Formula, Case, Theory, Remark, Stable net charge for a Fermi energy anywhere between the band edges of the WS₂ monolayer [e]
"O vacancy near the interface between amorphous HfO₂ and monolayer WS₂, HfO₂ on top", "4-coordinated site (all Hf) in amorphous HfO₂, 5.2 Å away from interface 1", HISS, one site in one model; shallow levels aren't counted; includes a wider rearrangement of the stack; a lower structure may be missing, 2